{"formula": "missing Si atom close to the Si₃N₄/Si(001) heterointerface", "case": "z = 1.2 Å into Si, with z = 0 at interface 1", "xc": "TASK", "remark": "one site in one model; includes a wider rearrangement of the stack; the carrier is trapped on other atoms nearby; the same calculation in HSE06 missed its lab check", "thermodynamic charge-state transition energy (-1/-2) from the top of the silicon valence band [eV]": 0.89}
{"formula": "previously adsorbate-free (110) face of rutile-structure TiO₂ loaded with 7.8 HBr per square nanometer", "case": "periodic surface cell, 1.15 nm² in area", "xc": "r2SCAN+rVV10", "remark": "a rebuilt layer, which a real surface needn't reach; sensitive to the slab's thickness", "energy of the highest occupied electronic state in the slab's upper half, with the vacuum level at zero [eV]": -7.44, "LUMO level of the upper half of the slab relative to vacuum [eV]": -6.43}